DFT results

Task: estimate the r2SCAN result for Fe4Ni15As (P4/mmm, No. 123).
Answer: ΔEf -0.1 eV atom⁻¹

Task: estimate the HSE06 result for zinc diselenide (ZnSe2) (P-421m, No. 113).
Answer: ΔEf -0.5 eV atom⁻¹

Task: estimate the r2SCAN result for Sr2CeNb2N6 (I4/mmm, No. 139).
Answer: ΔEf -1.5 eV atom⁻¹

Q: What does r2SCAN give for W4Mo3 (I4/mmm, No. 139)?
A: The ΔEf is 0.0 eV atom⁻¹.